According to r²SCAN+rVV10 with HSE06 band edges, monolayer SrFI stacked on monolayer MoTe₂ has a conduction-band edge of the top layer above that of the bottom layer of 1.88 eV.